Formula	Space group	System	Theory	Remark	Result
BaAl4	I4/mmm, #139	-	DFT-r2SCAN	-	theoretical band gap Eg 0.0 eV
PbGeTe6	P4/mmm, #123	+2.4% biaxial strain in the (110) plane	DFT-r2SCAN	-	DOS within ~0.2 eV of EF 0.386 states/eV per atom; mean in-plane stress σ∥ (positive = tensile) 1.330 GPa
TiBiO3	Pm-3m, #221	-	DFT-r2SCAN	-	theoretical band gap Eg 0.0 eV
NbFeAs	P-62m, #189	-	SevenNet-0 (machine-learned potential)	not the ground state	average volume per atom 14 Å³/atom
Co3PdPtNi3	Fmmm, #69	-	DFT-r2SCAN	-	average volume per atom 12 Å³/atom
Li2BaNb2O7	I4/mmm, #139	on the lattice of Li2SrNb2O7	TASK	-	electron effective mass 0.46 mₑ
KAsHf2O6	Amm2, #38	at 3 GPa	DFT-PBEsol	-	electron effective mass 1.12 mₑ
PoSe3	Im-3m, #229	-	DFT-PBEsol	-	DOS within ~0.2 eV of EF 0.564 states/eV per atom; mean Fermi velocity ⟨vF⟩ 12.86 10⁵ m/s